Calculated properties

* tetragonal MgZr3 (I4/mmm, no. 139): r2SCAN meta-GGA permittivity at 633 nm (ε1) -3.7, permittivity at 633 nm (ε2) 21
* orthorhombic BaPd2Si (Pmmn, no. 59): r2SCAN meta-GGA nearest neighbours (Pd–Si) 2.51 Å, nearest neighbours (Ba–Pd) 3.29 Å
* trigonal SrTiV2O8 (P-3m1, no. 164): r2SCAN meta-GGA mean electron mass 1.40 m_e
* SrAgIn3 (Cmcm): r2SCAN meta-GGA mean Bader charge (Sr) 1.41 e, mean Bader charge (Ag) -0.75 e, mean Bader charge (In) -0.22 e
* SrSnSi (C2/m): r2SCAN meta-GGA elastic constant (C11) 82.5 GPa, elastic constant (C12) 16.9 GPa, elastic constant (C13) 26.5 GPa, elastic constant (C22) 99.7 GPa, elastic constant (C23) 25.9 GPa, elastic constant (C33) 87.3 GPa
* tetragonal Zr2PdGa (P4/mmm, no. 123): r2SCAN meta-GGA states at the Fermi level per eV per atom of its element (Zr 4d) 1.30, states at the Fermi level per eV per atom of its element (Pd 4d) 0.32, states at the Fermi level per eV per atom of its element (Ga 4s) 0.020, states at the Fermi level per eV per atom of its element (Ga 4p) 0.35
* Sr2RhPdN (P4/mmm): r2SCAN meta-GGA nearest neighbours (Rh–N) 1.87 Å, nearest neighbours (Sr–N) 2.68 Å, nearest neighbours (Sr–Pd) 3.27 Å
* monoclinic K2Zn2O3 (P2_1/c, no. 14): r2SCAN meta-GGA quadrupole coupling size (Zn) 14.6 MHz, highest NQR line (Zn) 4.34 MHz